Computed values

Q: What does PBE+D3(BJ) give for Pt1 S1 Se5 Sn2 (Cm, No. 8)?
A: The shear modulus (Hill average) is 20.56 GPa, the Young's modulus (Hill average) is 51.84 GPa and the Poisson's ratio (Hill average) is 0.261.

Task: estimate the r²SCAN result for the (111) surface plane of Si (H-capped slab of thickness 6.3 Å).
Answer: electron affinity 3.40 eV

Task: estimate the LDA result for the (110) surface plane of CsCl-type TiFe (16.5-Å-thick slab) (remark: doubtful: it includes the strain energy of another functional's geometry).
Answer: surface energy 2.97 J/m2

Task: estimate the AM05 result for a (101̄0)-oriented slab of Fe2 Ni1 (~10 Å slab cut parallel to the {211} planes of the cubic parent structure).
Answer: magnetic moment 1.99 μB/atom

Q: What does LDA give for Cu1 Hf1 In1 O4 (Imma, No. 74)?
A: The hole mass (harmonic mean over directions) is 2.094 m_e.

Q: What does r²SCAN give for Heusler VMn₂Al (remark: doubtful)?
A: The calculated band gap is 0.00 eV.

Task: estimate the r²SCAN+rVV10 result for a sheet of W2MoS3Se3 (Cm) (2 layers).
Answer: calculated smallest direct gap 1.544 eV

Task: estimate the PBEsol result for Ga2 In1 P3 (Cm, No. 8).
Answer: formation energy -0.32 eV/atom

Task: estimate the PBE result for the (100) surface plane of rutile MoO₂ (P4₂/mnm, No. 136) (7.0-Å-thick slab).
Answer: surface energy 1.25 J/m2

Task: estimate the PBEsol result for AuGaAl (R-3m).
Answer: density of states within about 0.4 eV of the Fermi level 0.277 states/eV per atom

Task: estimate the PBEsol result for the (010) surface of LiCo2GaO4 (C2/m) (4.2 Å film).
Answer: work function 4.22 eV

Q: What does LDA give for the (112̄0) surface plane of Ga1 N1 (R3̄m, No. 166) (6.3-Å-thick slab)?
A: The electron affinity is 3.96 eV.
Experimentally, Ga1 N1 (P63mc) has an electron affinity of 4.1 eV.